Formula  Symmetry  System  Method  Remark  ΔEf [eV]
ScPd14Zn  P4/mmm  neutral Pd vacancy (site 3 of 5), 32-atom cell, from the pure elements  HSE06 hybrid DFT  doubtful: it includes the strain energy of another functional's geometry  1.47
Ti-Pt-Au compound TiPtAu  I4mm  neutral antisite Ti on the Au sublattice (TiAu), 27-atom simulation cell, with respect to the elemental phases  r2SCAN meta-GGA  -  1.00
SrMgCu10  Pmmm  neutral Cu vacancy (site 3 of 5), 24-atom cell, from the pure elements  r²SCAN+SOC  doubtful: it includes the strain energy of another functional's geometry  0.94
Ta-Ni-Ga compound TaNi14Ga  P4/mmm  neutral Ni vacancy defect (VNi) (site 1 of 5), 32-atom simulation cell, with respect to the elemental phases  r2SCAN meta-GGA  -  1.45
Y-Ni-In compound Y6NiIn2  P-62m  neutral Y self-interstitial (Y_i), 27-atom simulation cell, with respect to the elemental phases  DFT-LDA  doubtful: it includes the strain energy of another functional's geometry  0.96
Ga3Al3P4As2  Pm  neutral Ga vacancy defect (VGa) (next to 4 P), 24-atom simulation cell, with respect to the elemental phases  HSE06 hybrid DFT  doubtful: it includes the strain energy of another functional's geometry  5.35
Sc-Pt-Ga-Al compound Sc3PtGa2Al3  P-62m  neutral antisite Sc on the Ga sublattice (ScGa), 27-atom simulation cell, with respect to the elemental phases  rMS-RPBEl  doubtful: it includes the strain energy of another functional's geometry  3.94
ZrTiSe3Te  Pm  neutral antisite Te on the Se sublattice (TeSe) (site 4 of 6), 24-atom simulation cell, with respect to the elemental phases  r²SCAN+SOC  doubtful: it includes the strain energy of another functional's geometry  0.87
Ca-Mg-La compound Ca3Mg8La  R3m  neutral Ca self-interstitial (Ca_i), 48-atom simulation cell, with respect to the elemental phases  HSE06 hybrid DFT  doubtful: it includes the strain energy of another functional's geometry  2.59
Pt-Zn compound PtZn3  C2/m  neutral Zn vacancy defect (VZn) (site 1 of 3), in the platinum-rich limit, using a cell of 32 atoms  BEEF-vdW  doubtful: it includes the strain energy of another functional's geometry  -0.13
Hf3ZrN2  C2/m  neutral N vacancy (next to 5 Hf and 1 Zr), 36-atom cell, from the pure elements  DFT (PBEsol)  -  4.01
hafnium titanium nitride (HfTiN)  P3m1  neutral antisite Ti on the Hf sublattice (TiHf), 27-atom simulation cell, with respect to the elemental phases  HSE06 hybrid DFT  doubtful: it includes the strain energy of another functional's geometry  -0.18
Th-Pt-In compound ThPtIn  P-62m  neutral antisite Th on the In sublattice (ThIn), 27-atom simulation cell, with respect to the elemental phases  HSE06 hybrid DFT  doubtful: it includes the strain energy of another functional's geometry  1.61
barium sulfide (Ba2S)  P4/nmm  neutral Ba vacancy defect (VBa) (13-fold site), in the sulfur-rich limit, using a cell of 24 atoms  PET-OMat-S (machine-learned potential)  -  -1.29
W3VS7Te  P3m1  neutral W vacancy defect (Va_W) (site 3 of 3), 36-atom simulation cell, with respect to the elemental phases  r²SCAN+D3(BJ)  -  5.96
Ta-Nb-W-Mo compound TaNbWMo  Cmm2  neutral antisite Ta on the W sublattice (TaW), 36-atom simulation cell, with respect to the elemental phases  optB88-vdW  doubtful: it includes the strain energy of another functional's geometry  0.03
barium gold phosphide (Ba2AuP)  R-3m  neutral P vacancy defect (VP), 28-atom simulation cell, with respect to the elemental phases  DFT-LDA  doubtful: it includes the strain energy of another functional's geometry  1.71
zirconium chromium nitride (Zr3Cr2N5)  C2/m  neutral Zr vacancy defect (VZr) (site 1 of 2), 30-atom simulation cell, with respect to the elemental phases  HSE06 hybrid DFT  doubtful: it includes the strain energy of another functional's geometry  1.99
GaAl7N4P4  Cm  neutral P vacancy defect (VP) (site 4 of 4), 48-atom simulation cell, with respect to the elemental phases  r2SCAN meta-GGA  -  1.96
Sc10Ge3Te3  P-62m  neutral antisite Ge on the Te sublattice (GeTe), 32-atom simulation cell, with respect to the elemental phases  vdW-DF3-opt2  doubtful: it includes the strain energy of another functional's geometry  0.03
SnGe9Si2  Cm  neutral antisite Si on the Ge sublattice (SiGe) (site 8 of 9), 36-atom simulation cell, with respect to the elemental phases  HSE06 hybrid DFT  doubtful: it includes the strain energy of another functional's geometry  0.05
Rb4CuSi2O7  P-1  neutral O vacancy defect (VO) (site 4 of 4), 28-atom simulation cell, with respect to the elemental phases  HSE06 hybrid DFT  -  4.95
Pt9Pd2Sb  P4/mmm  neutral Pt vacancy (site 2 of 4), 24-atom cell, from the pure elements  PET-MAD-S 1.6 (machine-learned potential)  -  0.92
La-Rh-Bi compound La5Rh2Bi  Fmmm  neutral antisite Rh on the Bi sublattice (RhBi), 32-atom simulation cell, with respect to the elemental phases  r²SCAN+D3(BJ)-ATM  -  1.57